DFT results

r2SCAN predicts that ordered Mg₀.₅Cd₀.₅S (P3m1) has a largest Pockels coefficient of 1.89 pm/V, a largest n3r of 18.0 pm/V and a largest n3r over the permittivity along the field of 2.44 pm/V.
r2SCAN gives Ca₂Al₂SiO₇ (P2₁) a largest Pockels coefficient of 0.52 pm/V, a largest n3r of 2.45 pm/V and a largest n3r over the permittivity along the field of 0.25 pm/V.
r2SCAN predicts that Ag₂PbGeS₄ (Ama2) has a largest Pockels coefficient of 17.6 pm/V, a largest n3r of 382 pm/V and a largest n3r over the permittivity along the field of 12.3 pm/V.
r2SCAN predicts that Na₂ZnSi₂O₆ (Fdd2) has a largest Pockels coefficient of 1.01 pm/V, a largest n3r of 3.98 pm/V and a largest n3r over the permittivity along the field of 0.57 pm/V.
r2SCAN and r2SCAN+rVV10 predicts that Sr2MgP2 (Cmc21) has a largest Pockels coefficient of 1.52 pm/V, a largest n3r of 26.5 pm/V and a largest n3r over the permittivity along the field of 1.98 pm/V.
r2SCAN and r2SCAN+rVV10 predicts that WMo₂Se₄S₂ (P3m1) has a largest Pockels coefficient of 0.77 pm/V, a largest n3r of 15.5 pm/V and a largest n3r over the permittivity along the field of 1.80 pm/V.
r2SCAN gives κ-Ga₂O₃ a largest Pockels coefficient of 0.82 pm/V, a largest n3r of 6.29 pm/V and a largest n3r over the permittivity along the field of 0.35 pm/V.
r2SCAN predicts that Zn₂GeSe₄ (I-4) has a largest Pockels coefficient of 4.70 pm/V, a largest n3r of 90.2 pm/V and a largest n3r over the permittivity along the field of 8.85 pm/V.
r2SCAN and r2SCAN+rVV10 predicts that ordered Mg₀.₂₅Cd₀.₇₅Se (P-43m) has a largest Pockels coefficient of 3.58 pm/V, a largest n3r of 49.4 pm/V, a largest n3r over the permittivity along the field of 5.60 pm/V and a refractive index of 2.398.
r2SCAN predicts that Ba₂LaInO₅ (Cmc2₁) has a largest Pockels coefficient of 1.12 pm/V, a largest n3r of 9.21 pm/V and a largest n3r over the permittivity along the field of 0.44 pm/V.
r2SCAN predicts that Zn₂GeS₄ (I-42m) has a largest Pockels coefficient of 3.39 pm/V, a largest n3r of 43.1 pm/V and a largest n3r over the permittivity along the field of 5.22 pm/V.
r2SCAN and r2SCAN+rVV10 gives SnHPO₃ (Cc) a largest Pockels coefficient of 6.81 pm/V, a largest n3r of 41.9 pm/V and a largest n3r over the permittivity along the field of 4.36 pm/V.
r2SCAN gives BiMg₂GaO₆ (R3) a largest Pockels coefficient of 3.09 pm/V, a largest n3r of 30.2 pm/V and a largest n3r over the permittivity along the field of 2.18 pm/V.
r2SCAN gives beta-AgVO3 (Cm) a largest Pockels coefficient of 1.84 pm/V, a largest n3r of 25.2 pm/V and a largest n3r over the permittivity along the field of 1.53 pm/V.
r2SCAN gives ZnInGaSe2S2 (C2) a largest Pockels coefficient of 3.97 pm/V, a largest n3r of 59.6 pm/V and a largest n3r over the permittivity along the field of 6.15 pm/V.
r2SCAN and r2SCAN+rVV10 gives SrAg₂SnSe₂S₂ (C2) a largest Pockels coefficient of 4.31 pm/V, a largest n3r of 82.8 pm/V and a largest n3r over the permittivity along the field of 5.32 pm/V.
r2SCAN and r2SCAN+rVV10 gives SiSe₂ (I-42d) a largest Pockels coefficient of 3.92 pm/V, a largest n3r of 57.3 pm/V and a largest n3r over the permittivity along the field of 7.16 pm/V.
r2SCAN predicts that SrZrSi₂O₇ (C2) has a largest Pockels coefficient of 3.44 pm/V, a largest n3r of 19.2 pm/V and a largest n3r over the permittivity along the field of 1.39 pm/V.
r2SCAN gives BaNb2O6 (C2221) a largest Pockels coefficient of 12.3 pm/V, a largest n3r of 137 pm/V and a largest n3r over the permittivity along the field of 2.21 pm/V.
r2SCAN gives MgZn2S3 (Imm2) a largest Pockels coefficient of 1.47 pm/V, a largest n3r of 15.6 pm/V and a largest n3r over the permittivity along the field of 2.01 pm/V.
r2SCAN gives Tl₃V₅O₁₄ (P31m) a largest Pockels coefficient of 11.6 pm/V, a largest n3r of 121 pm/V and a largest n3r over the permittivity along the field of 5.88 pm/V.
Experiment gives ZnO (P63mc) a refractive index of 2.029 (at 589 nm). r2SCAN gives ZnO (F-43m) a largest Pockels coefficient of 4.29 pm/V, a largest n3r of 41.0 pm/V, a largest n3r over the permittivity along the field of 4.43 pm/V and a refractive index of 2.123.
r2SCAN gives CaSnO₂S (P4mm) a largest Pockels coefficient of 4.10 pm/V, a largest n3r of 44.9 pm/V and a largest n3r over the permittivity along the field of 4.45 pm/V.
r2SCAN and r2SCAN+rVV10 gives BaAg2SiSe4 (I222) a largest Pockels coefficient of 3.27 pm/V, a largest n3r of 54.1 pm/V and a largest n3r over the permittivity along the field of 4.70 pm/V.
r2SCAN and r2SCAN+rVV10 predicts that TbAgTe₂ (P-42₁m) has a largest Pockels coefficient of 1.17 pm/V, a largest n3r of 35.8 pm/V and a largest n3r over the permittivity along the field of 1.96 pm/V.
r2SCAN predicts that δ1-LiZnPO₄ has a largest Pockels coefficient of 1.04 pm/V, a largest n3r of 4.36 pm/V and a largest n3r over the permittivity along the field of 0.85 pm/V.
r2SCAN and r2SCAN+rVV10 gives Ba₄SbAsO (I4mm) a largest Pockels coefficient of 5.52 pm/V, a largest n3r of 114 pm/V and a largest n3r over the permittivity along the field of 6.93 pm/V.
r2SCAN and r2SCAN+rVV10 predicts that MgCd2Se3 (Imm2) has a largest Pockels coefficient of 3.48 pm/V, a largest n3r of 45.6 pm/V and a largest n3r over the permittivity along the field of 5.33 pm/V.
r2SCAN predicts that SrAg2SiSeS3 (P1) has a largest Pockels coefficient of 3.41 pm/V, a largest n3r of 48.7 pm/V and a largest n3r over the permittivity along the field of 3.75 pm/V.
r2SCAN gives ordered inverse spinel Zn₂SnO₄ (P4₁22) a largest Pockels coefficient of 0.05 pm/V, a largest n3r of 0.45 pm/V and a largest n3r over the permittivity along the field of 0.04 pm/V.
r2SCAN gives KBe2(BO3)F2 (R32) a largest Pockels coefficient of 0.53 pm/V, a largest n3r of 1.76 pm/V and a largest n3r over the permittivity along the field of 0.34 pm/V.
r2SCAN gives ZrTa(PO₄)₃ (R3c) a largest Pockels coefficient of 1.14 pm/V, a largest n3r of 5.62 pm/V and a largest n3r over the permittivity along the field of 0.62 pm/V.